Relaxed structures from a DFT study of interstitial C at the asymmetric 35.4° grain boundary (1 -4 1)/(-11 -4 5) (Σ27) in bcc W

They can include metastable forms and reference structures, such as a clean host or a free molecule. Learned potentials proposed many of the starting structures, and made any amorphous part.

The boundary with its guest (C2W242), relaxed in r2SCAN:
244
Lattice="10.5103 0 0.0056 0.4777 12.1613 -0.0058 5.0054 -1.8424 30.7913" pbc="T T T"
W 3.579 2.022 0.012
W 8.835 2.021 0.023
W 0.239 6.081 0
W 5.494 6.081 0
W 4.546 9.012 0.727
W 9.799 9.011 0.729
W 0.709 0.903 0.758
W 5.967 0.901 0.769
W 7.88 4.948 0.763
W 2.626 4.952 0.758
W 5.013 3.824 1.511
W 10.264 3.823 1.514
W 1.683 7.888 1.468
W 6.935 7.883 1.472
W 3.579 11.942 1.485
W 8.829 11.938 1.499
W 4.067 6.749 2.225
W 9.321 6.745 2.228
W 5.964 10.827 2.23
W 11.217 10.821 2.226
W 2.139 2.707 2.255
W 7.395 2.703 2.269
W 3.114 9.697 2.948
W 4.524 1.583 3.005
W 9.767 1.587 3.026
W 1.19 5.617 2.992
W 6.445 5.617 2.993
W 8.36 9.69 2.955
W 1.664 0.48 3.72
W 10.77 8.543 3.679
W 5.516 8.55 3.681
W 6.914 0.476 3.78
W 3.574 4.495 3.764
W 8.826 4.484 3.775
W 2.636 7.411 4.426
W 7.896 7.403 4.429
W 5.956 3.384 4.53
W 11.202 3.382 4.521
W 4.514 11.521 4.49
W 9.758 11.516 4.488
W 3.048 2.284 5.247
W 5.026 6.283 5.223
W 10.284 6.283 5.223
W 1.646 10.425 5.158
W 6.941 10.407 5.167
W 8.312 2.245 5.315
W 4.12 9.188 5.81
W 9.378 9.183 5.811
W 10.717 1.144 6.046
W 5.385 1.201 6.027
W 2.162 5.19 6
W 7.412 5.193 6.002
W 6.516 8.103 6.622
W 11.786 8.121 6.629
W 4.527 4.01 6.838
W 9.768 4.02 6.805
C 1.789 11.714 6.871
W 3.618 6.999 7.428
W 8.882 6.992 7.44
W 5.364 11.155 7.366
W 10.389 11.127 7.457
W 7.543 0.487 7.648
W 2.817 0.751 7.563
W 1.534 3.005 7.561
W 6.89 2.98 7.564
W 7.968 10.035 7.78
W 2.775 10.136 7.752
W 6.03 5.939 8.215
W 11.296 5.961 8.226
W 5.233 8.833 8.738
W 10.515 8.817 8.745
W 4.9 1.436 9.035
W 9.929 1.467 8.963
W 3.104 4.546 8.961
W 8.379 4.563 8.965
W 6.637 11.18 9.703
W 11.869 11.276 9.668
W 2.622 8.755 9.932
W 7.901 8.724 9.967
W 5.622 4.158 10.171
W 10.88 4.174 10.191
W 4.189 6.596 10.214
W 9.461 6.588 10.237
W 1.857 1.89 10.287
W 7.16 1.879 10.345
W 3.309 -0.453 10.567
W 8.562 -0.477 10.601
W 5.106 9.389 11.233
W 10.37 9.395 11.23
W 6.539 7.012 11.331
W 11.803 7.025 11.332
W 4.195 2.416 11.636
W 9.456 2.415 11.637
W 2.739 4.73 11.582
W 7.995 4.73 11.595
W 5.638 0.123 12.003
W 10.894 0.124 11.987
W 12.792 9.942 12.326
W 7.538 9.925 12.35
W 3.673 7.583 12.642
W 8.932 7.58 12.653
W 5.138 5.243 12.792
W 10.401 5.241 12.796
W 6.578 2.922 12.96
W 11.834 2.919 12.956
W 2.77 0.621 13.177
W 8.027 0.615 13.189
W 4.66 10.468 13.561
W 9.918 10.465 13.565
W 6.086 8.109 13.844
W 11.346 8.111 13.844
W 7.519 5.78 14.058
W 12.774 5.782 14.057
W 8.969 3.449 14.23
W 3.709 3.451 14.226
W 5.145 1.142 14.46
W 10.404 1.14 14.462
W 7.054 10.972 14.78
W 12.312 10.972 14.774
W 3.222 8.65 15.085
W 8.478 8.646 15.089
W 4.658 6.317 15.302
W 9.917 6.318 15.306
W 6.093 3.986 15.482
W 11.352 3.986 15.486
W 7.532 1.657 15.699
W 12.788 1.654 15.703
W 3.698 -0.669 16.013
W 8.956 -0.669 16.008
W 5.606 9.163 16.325
W 10.865 9.162 16.328
W 7.04 6.855 16.558
W 12.301 6.853 16.562
W 3.236 4.522 16.731
W 8.491 4.523 16.729
W 4.664 2.193 16.944
W 9.924 2.194 16.944
W 6.092 -0.161 17.223
W 11.35 -0.164 17.227
W 7.983 9.688 17.599
W 13.24 9.683 17.61
W 4.175 7.384 17.832
W 9.431 7.382 17.827
W 5.609 5.063 17.992
W 10.872 5.06 17.996
W 7.077 2.724 18.135
W 12.337 2.721 18.146
W 8.472 0.379 18.437
W 3.218 0.362 18.462
W 5.116 10.179 18.801
W 10.372 10.181 18.785
W 8.015 5.573 19.193
W 13.271 5.574 19.206
W 6.554 7.889 19.151
W 11.815 7.887 19.151
W 4.207 3.279 19.456
W 9.471 3.292 19.457
W 5.64 0.909 19.557
W 10.903 0.914 19.555
W 7.447 10.78 20.187
W 12.701 10.757 20.221
W 8.849 8.424 20.443
W 14.153 8.414 20.501
W 6.549 3.716 20.551
W 11.821 3.707 20.574
W 5.129 6.13 20.597
W 10.387 6.145 20.617
W 8.109 1.579 20.82
W 13.388 1.549 20.855
W 4.141 -0.973 21.12
W 9.373 -0.876 21.084
W 7.631 5.741 21.822
W 12.906 5.758 21.826
W 6.081 8.837 21.825
W 11.11 8.868 21.753
W 5.495 1.487 22.043
W 10.776 1.471 22.05
W 4.714 4.343 22.562
W 9.979 4.364 22.573
W 13.234 0.168 23.036
W 8.041 0.269 23.008
W 8.467 9.816 23.14
W 9.12 7.323 23.224
W 14.476 7.298 23.227
W 13.193 9.552 23.225
W 5.621 -0.824 23.33
W 7.128 3.312 23.348
W 10.646 -0.852 23.422
W 12.392 3.304 23.359
C 14.204 -1.395 23.92
W 11.483 6.293 23.95
W 6.242 6.283 23.983
W 4.224 2.182 24.159
W 9.494 2.201 24.166
W 5.293 9.16 24.742
W 8.597 5.111 24.786
W 13.847 5.113 24.788
W 10.625 9.103 24.761
W 6.631 1.121 24.977
W 11.89 1.115 24.978
W 12.962 8.02 25.54
W 7.698 8.058 25.473
W 9.069 -0.103 25.621
W 14.364 -0.122 25.629
W 5.726 4.021 25.565
W 10.984 4.021 25.565
W 6.252 -1.213 26.3
W 11.496 -1.217 26.298
W 4.808 6.921 26.267
W 10.054 6.92 26.257
W 8.114 2.901 26.358
W 13.374 2.893 26.362
W 7.184 5.82 27.013
W 12.436 5.809 27.023
W 9.096 9.827 27.008
W 5.24 1.761 27.109
W 10.494 1.754 27.106
W 14.346 9.823 27.068
W 7.649 0.613 27.833
W 12.896 0.607 27.84
W 9.565 4.687 27.795
W 14.82 4.686 27.796
W 6.243 8.717 27.762
W 11.486 8.72 27.783
W 8.615 7.6 28.518
W 13.871 7.597 28.533
W 4.793 -0.517 28.562
W 10.046 -0.523 28.557
W 6.688 3.559 28.56
W 11.943 3.555 28.562
W 7.181 -1.634 29.289
W 12.431 -1.638 29.303
W 9.074 2.42 29.316
W 14.327 2.416 29.32
W 5.745 6.481 29.274
W 10.997 6.48 29.276
W 8.13 5.355 30.024
W 13.384 5.351 30.03
W 10.043 9.403 30.019
W 15.301 9.4 30.03
W 6.21 1.292 30.058
W 11.464 1.291 30.061
W 7.174 8.283 30.765
W 12.43 8.282 30.776

The boundary with its guests taken out again (W242), relaxed in r2SCAN:
242
Lattice="10.5103 0 -0.0094 0.4777 12.1613 -0.0054 4.9943 -1.8704 30.7103" pbc="T T T"
W 3.578 2.019 0.016
W 8.833 2.019 0.016
W 0.239 6.081 0
W 5.494 6.081 0
W 7.383 10.129 -0.013
W 4.546 9.013 0.728
W 9.801 9.013 0.728
W 0.71 0.901 0.769
W 5.966 0.901 0.769
W 2.626 4.948 0.761
W 7.881 4.948 0.761
W 5.011 3.823 1.51
W 10.266 3.823 1.51
W 1.683 7.886 1.467
W 6.938 7.886 1.467
W 3.574 11.941 1.496
W 8.83 11.941 1.496
W 4.067 6.748 2.224
W 9.322 6.748 2.224
W 5.962 10.827 2.226
W 11.217 10.827 2.225
W 2.136 2.704 2.264
W 7.391 2.704 2.264
W 4.511 1.583 3.013
W 9.766 1.583 3.013
W 1.19 5.618 2.989
W 6.445 5.618 2.989
W 3.108 9.697 2.952
W 8.363 9.697 2.953
W 5.517 8.553 3.681
W 10.773 8.553 3.681
W 1.654 0.474 3.775
W 6.909 0.474 3.775
W 3.573 4.487 3.767
W 8.828 4.487 3.767
W 2.646 7.406 4.423
W 7.901 7.406 4.423
W 5.95 3.381 4.518
W 11.205 3.381 4.518
W 4.506 11.52 4.502
W 9.761 11.52 4.502
W 5.036 6.286 5.215
W 10.291 6.287 5.215
W 1.684 10.404 5.153
W 6.939 10.404 5.153
W 3.048 2.264 5.283
W 8.303 2.264 5.283
W 4.122 9.189 5.805
W 9.377 9.189 5.805
W 5.382 1.188 6.025
W 10.637 1.188 6.025
W 2.171 5.192 5.996
W 7.426 5.192 5.995
W 6.531 8.115 6.621
W 11.786 8.115 6.621
W 4.539 4.031 6.814
W 9.794 4.031 6.814
W 3.632 6.993 7.421
W 8.887 6.993 7.421
W 5.356 11.146 7.353
W 10.611 11.147 7.353
W 2.387 0.491 7.546
W 7.642 0.491 7.546
W 1.612 2.962 7.532
W 6.868 2.962 7.532
W 2.745 10.079 7.757
W 8 10.079 7.756
W 6.047 5.948 8.209
W 11.302 5.948 8.209
W 5.237 8.832 8.721
W 10.492 8.832 8.72
W 4.726 1.422 8.905
W 9.982 1.421 8.905
W 3.125 4.516 8.947
W 8.38 4.517 8.947
W 6.619 11.211 9.645
W 11.874 11.211 9.645
W 2.615 8.727 9.917
W 7.87 8.727 9.917
W 5.601 4.137 10.129
W 10.856 4.137 10.129
W 4.174 6.588 10.196
W 9.429 6.588 10.196
W 1.842 1.86 10.259
W 7.097 1.86 10.259
W 3.291 -0.477 10.555
W 8.546 -0.477 10.554
W 5.087 9.381 11.209
W 10.342 9.381 11.208
W 6.519 7.007 11.299
W 11.774 7.007 11.299
W 2.713 4.716 11.55
W 7.968 4.716 11.55
W 4.164 2.4 11.584
W 9.42 2.4 11.584
W 5.607 0.112 11.961
W 10.862 0.112 11.96
W 7.513 9.921 12.306
W 12.768 9.92 12.306
W 3.649 7.568 12.615
W 8.904 7.568 12.616
W 5.115 5.227 12.753
W 10.37 5.227 12.753
W 6.549 2.908 12.915
W 11.804 2.908 12.915
W 2.742 0.608 13.141
W 7.997 0.608 13.141
W 4.637 10.454 13.532
W 9.892 10.454 13.532
W 6.062 8.095 13.813
W 11.317 8.095 13.813
W 7.493 5.767 14.022
W 12.748 5.767 14.022
W 3.683 3.437 14.185
W 8.938 3.437 14.185
W 5.118 1.13 14.418
W 10.373 1.13 14.418
W 7.029 10.959 14.742
W 12.284 10.959 14.742
W 3.196 8.635 15.055
W 8.451 8.635 15.055
W 4.633 6.305 15.271
W 9.888 6.305 15.271
W 6.067 3.973 15.443
W 11.322 3.973 15.443
W 7.504 1.644 15.659
W 12.759 1.644 15.659
W 3.67 -0.68 15.972
W 8.925 -0.68 15.972
W 5.582 9.149 16.296
W 10.837 9.149 16.296
W 7.017 6.842 16.529
W 12.272 6.842 16.529
W 3.207 4.511 16.692
W 8.462 4.511 16.692
W 4.638 2.183 16.901
W 9.893 2.183 16.901
W 6.062 -0.176 17.182
W 11.317 -0.176 17.182
W 7.958 9.67 17.573
W 13.213 9.67 17.573
W 4.151 7.37 17.799
W 9.406 7.37 17.799
W 5.585 5.051 17.961
W 10.84 5.051 17.961
W 7.051 2.71 18.098
W 12.306 2.71 18.099
W 3.186 0.358 18.408
W 8.441 0.358 18.408
W 5.093 10.166 18.754
W 10.348 10.166 18.753
W 6.535 7.879 19.13
W 11.79 7.878 19.13
W 7.987 5.562 19.164
W 13.242 5.562 19.164
W 4.18 3.271 19.415
W 9.435 3.271 19.415
W 5.612 0.897 19.506
W 10.867 0.897 19.505
W 7.409 10.756 20.16
W 12.664 10.756 20.159
W 6.526 3.69 20.518
W 11.781 3.69 20.518
W 8.858 8.418 20.455
W 14.113 8.418 20.455
W 5.098 6.142 20.585
W 10.353 6.141 20.585
W 8.084 1.551 20.797
W 13.34 1.551 20.797
W 4.081 -0.933 21.069
W 9.336 -0.933 21.069
W 7.575 5.762 21.767
W 12.83 5.762 21.767
W 5.973 8.857 21.809
W 11.228 8.856 21.809
W 5.463 1.446 21.994
W 10.718 1.447 21.993
W 4.653 4.33 22.505
W 9.908 4.331 22.505
W 7.954 0.199 22.958
W 13.21 0.199 22.957
W 9.087 7.316 23.182
W 14.342 7.316 23.182
W 8.313 9.787 23.168
W 13.568 9.787 23.168
W 7.068 3.285 23.293
W 12.323 3.285 23.293
W 5.344 -0.868 23.361
W 10.599 -0.868 23.361
W 6.16 6.247 23.9
W 11.416 6.247 23.9
W 4.169 2.164 24.093
W 9.424 2.164 24.093
W 8.529 5.086 24.719
W 13.784 5.086 24.718
W 5.317 9.09 24.689
W 10.573 9.09 24.689
W 6.578 1.089 24.909
W 11.833 1.089 24.909
W 7.652 8.015 25.431
W 12.907 8.015 25.431
W 5.663 3.992 25.499
W 10.919 3.992 25.499
W 9.016 -0.125 25.561
W 14.271 -0.125 25.561
W 6.194 -1.242 26.212
W 11.449 -1.242 26.212
W 4.75 6.897 26.196
W 10.005 6.897 26.196
W 8.054 2.872 26.291
W 13.309 2.872 26.291
W 7.127 5.792 26.947
W 12.382 5.792 26.947
W 9.046 9.804 26.939
W 14.301 9.804 26.939
W 5.182 1.725 27.033
W 10.437 1.725 27.033
W 9.509 4.66 27.725
W 14.764 4.66 27.725
W 6.189 8.695 27.701
W 11.444 8.695 27.701
W 7.592 0.581 27.761
W 12.847 0.581 27.762
W 4.737 -0.549 28.489
W 9.992 -0.549 28.488
W 6.632 3.53 28.49
W 11.888 3.53 28.49
W 8.564 7.574 28.45
W 13.819 7.574 28.45
W 7.125 -1.663 29.218
W 12.38 -1.663 29.218
W 9.017 2.392 29.247
W 14.272 2.392 29.247
W 5.689 6.456 29.204
W 10.944 6.456 29.204
W 9.989 9.377 29.945
W 15.244 9.377 29.945
W 6.154 1.265 29.986
W 11.409 1.265 29.986
W 8.074 5.33 29.953
W 13.329 5.33 29.953
W 7.122 8.259 30.698
